Simulation summary

r²SCAN gives monoclinic RbCr3S5 (C2/m, no. 12) (at 600 K) a lattice thermal conductivity κL of an individual 100 nm crystallite along the a axis of 1.1 W/(m K), a κL along b in a single 100 nm grain of 4.4 W/(m K) and a lattice contribution to the thermal conductivity along c within one grain of size 100 nm of 1.7 W/(m K). r²SCAN predicts that rhombohedral K2Sn(OH)6 (R-3, no. 148) (at 300 K) has a lattice thermal conductivity κL of an individual 100 nm crystallite along the a axis of 1.9 W/(m K), a κL along b in a single 100 nm grain of 1.9 W/(m K) and a lattice contribution to the thermal conductivity along c within one grain of size 100 nm of 2.5 W/(m K).